DFT results

atomic Cl on the Sc-terminated ScSi(010) surface, axes c < a < b, 1.7 Cl atoms/nm², most stable site | RPBE on rescaled rev-vdW-DF2 geometries (remark: the same calculation in rev-vdW-DF2 missed its lab check on pure metals) | adsorption energy (Cl taken from gaseous HCl minus ½ H2, negative if exothermic): -2.14 eV
clean AlAs(001) with a c(4×4)β surface reconstruction, reaction Sb2(g) → Sb2* (adsorption of a growth species), 1.28 nm² cell | rev-vdW-DF2//r²SCAN+rVV10 (remark: not checked against measurements; a bond of the slab itself opens; includes a rearrangement of the surface) | adsorption energy (negative if bound): -1.84 eV
F* on Al-terminated NiAl(100), 1.5 F atoms/nm², most stable site | r²SCAN+rVV10 on rescaled rev-vdW-DF2 geometries (remark: the same calculation in rev-vdW-DF2 missed its lab check on pure metals; the clean slab may be magnetic) | adsorption energy (F taken from gaseous HF minus ½ H2, negative if exothermic): -2.39 eV
F* on Al-terminated Al3Ti(110), 1.4 F atoms/nm², most stable site | r²SCAN+rVV10 on rescaled rev-vdW-DF2 geometries (remark: the same calculation in rev-vdW-DF2 missed its lab check on pure metals) | adsorption energy (F taken from gaseous HF minus ½ H2, negative if exothermic): -1.61 eV
one N2 molecule on a free-standing h-BN monolayer with a pore of four hexagons fused like pyrene (16 atoms removed), each of the 10 pore-edge atoms saturated by one H, the relaxed defect's two sides differ, and one is called the upper | HSE06-D3(BJ) on r²SCAN+rVV10 geometries (remark: r2SCAN+rVV10 missed its lab check on the few such cases measured) | adsorption energy (in its physisorption well on the upper side, negative if bound): -0.116 eV